{"compound": "adsorbate-free Ir (111) facet", "system": "surface Ir atom (bonded to H and 9 Ir, and to Al of the adsorbate; 0.1 Å above the adsorbate-free surface's top heavy atom; one of 3 alike) beside reacted AlH3(NMe3) (split into C3H9AlN (on Ir) and 3 × H (on Ir)), adsorbed at a surface density of 0.98 × 10¹⁴ per cm²", "method": "PBEsol ΔSCF on r²SCAN+rVV10 geometries", "remark": "its lab check passed, but had no case like this; other products may be lower", "core-level Ir 4f7/2 binding energy (from the Fermi level, calibrated to one measured line) [eV]": 60.68, "core-level Ir 4f7/2 binding-energy shift (relative to the substrate's own line) [eV]": -0.13}
{"compound": "amorphous SiO2 with a methylated surface, used as a model of SiOCH, having 2.8 Si-CH3 and 1.4 OH per square nanometer", "system": "reaction O-H* + Ru(EtCp)2 → O-Ru(EtCp)* + EtCpH (Ru(EtCp)2 = bis(ethylcyclopentadienyl)ruthenium) at a full inhibitor layer of (dimethylamino)trimethylsilane (bound by SiMe3(NMe2) + H* → SiC3H9* + C2H7N; 0.7 per nm²), 1.45 nm² slab cell, gas phase at 10 Pa", "method": "transition-state theory on ωB97M-V//r²SCAN+rVV10", "remark": "not checked against measurements; one patch of a glass that a learned potential made; the slab may have a lower form; with estimated vibrations", "log10 of the net rate per site in s⁻¹, ignoring competing reactions (150 °C)": -24.9, "log10 of the net rate per site in s⁻¹, ignoring competing reactions (250 °C)": -20.1, "log10 of the net rate per site in s⁻¹, ignoring competing reactions (350 °C)": -17.0}
{"compound": "diamond cubic Si", "space_group": "Fd-3m", "system": "interstitial Ir, charge 0, spin 1/2, about Cs symmetry, nucleus: Si with 4 Si at 2.36 to 2.37 Å, 5.95 Å from the atom with the most spin, mean of 2 alike", "method": "DD-PBE0 on HSE06 geometries", "net spin on the atom (in its Voronoi cell) [electrons]": 0.015}
{"compound": "Cl on O's site in a stack of orthorhombic Hf0.5Zr0.5O2 between TiN(111) electrodes with 5.6 more O per nm²", "system": "7.3 Å from the electrode's outer plane at interface 1, in the orthorhombic Hf0.5Zr0.5O2, at a site bonded to 2 Hf + 1 Zr, 6.3×10¹³ per cm²", "method": "LAK", "remark": "one site in one model; not checked against measurements", "formation energy at the electrode's Fermi level (against Cl2 molecules and O2 molecules) [eV]": 5.92}
{"compound": "fluorinated β-Ga2O3(010), with 11.6 F per nm²", "system": "reaction Ga(NMe2)* + F* + Ga(NMe2)3(g) → Ga(NMe2)2* + GaF(NMe2)2(g) at a top Ga atom (originally bonded to 3 F and 2 O), 1.37 nm² cell", "method": "ωB97M-V//r²SCAN+rVV10", "remark": "not checked against measurements; a state may be metastable; the surface is metastable, as it has a lower form", "reaction energy of the ligand's uptake [eV]": -0.28}
{"compound": "α-Al2O3 (surface orientation (0001), no adsorbates)", "system": "ordered monolayer of the thiol C6H6S (R-SH → RS* + H*, R = phenyl, H* on a surface anion), grafting density 2.56 molecules/nm², 1 per simulation cell", "method": "r²SCAN+rVV10 on rev-vdW-DF2 geometries", "remark": "this kind of calculation missed its lab check; such changes were mostly too negative", "change in work function on coating (the step in the vacuum level, with no band bending) [eV]": -0.45}
{"compound": "amorphous mixed oxide of indium, gallium and zinc in the atomic proportions 2:1:2", "system": "Zn atom (bonded to 3 O and 1 H; to 4 O without the defect; 1.73 Å from the defect) at an O vacancy holding two H (charge +2; as one H on metal and a hydroxyl; the missing O was bonded to 1 In, 1 Ga and 2 Zn; nearest metals Zn at 1.8 Å, Zn at 2.0 Å, Ga at 2.2 Å, In at 2.9 Å and Zn at 3.3 Å)", "method": "LAK on r²SCAN geometries", "remark": "such values missed their lab check; a learned potential made the glass", "quadrupole coupling C_Q of ⁶⁷Zn [MHz]": 10.6}
{"compound": "bare (100) face of copper", "system": "reaction BuSH → SBu* + H* (by S-H scission; BuSH = butanethiol), 1.01 nm² slab cell, gas phase at 10 Pa", "method": "transition-state theory on rev-vdW-DF2//r²SCAN+rVV10", "remark": "this method missed its lab check on sticking probabilities", "Arrhenius activation energy of the reaction from the adsorbed state (250 °C) [eV]": 0.30, "log10 of the rate constant of the reaction from the adsorbed state in s⁻¹ (250 °C)": 10.2, "log10 of the reverse rate constant in s⁻¹ (250 °C)": 1.0, "log10 of the reaction probability per collision (250 °C)": 0.0}
{"compound": "Ti-alloyed polar Pca2₁ ZrO2 with Ti on 12.5% of cation sites", "system": "mechanically free, single Zr28Ti4O64 SQS, monodomain, long axis as 1, polarization as 3, sign of P taken from the fluorite reference", "method": "r2SCAN", "remark": "not checked against measurements", "elastic constant C11 [GPa]": 205, "elastic constant C22 [GPa]": 352, "elastic constant C33 [GPa]": 355, "elastic constant C23 [GPa]": 102, "elastic constant C13 [GPa]": 39, "elastic constant C12 [GPa]": 66}
{"compound": "surface-fluorinated (-111)-oriented monoclinic HfO2 (fluorine areal density 18.3 nm⁻²)", "system": "N atom (bonded to 2 H and C, and to Hf of the surface; donating 2 H bonds to F) of intact adsorbed aniline, adsorbed at a surface density of 0.76 × 10¹⁴ per cm²", "method": "PBEsol ΔSCF on r²SCAN+rVV10 geometries", "remark": "not checked against measurements; the surface is metastable, as it has a lower form; a bond of the surface opens", "core-level N 1s binding-energy shift (relative to N bonded to 2 H and C in gaseous aniline) [eV]": 1.42}
{"compound": "the reaction Rh(cyclo[C(CH2)CHCHCHCH])* → Rh* + cyclo[C(CH2)CHCHCHCH]* on Rh(111)", "method": "RPBE//rev-vdW-DF2", "remark": "the saddle has no imaginary mode on a rigid slab", "activation barrier from the adsorbed reactant [eV]": 0.47}
{"compound": "one He atom on free-standing graphene with a 21.8° tilt boundary of pentagons and heptagons", "method": "RPBE-D3(0) on r²SCAN+rVV10 geometries", "remark": "r2SCAN+rVV10 missed its lab check on the few such cases measured", "adsorption energy (in its physisorption well, negative if bound) [eV]": -0.026}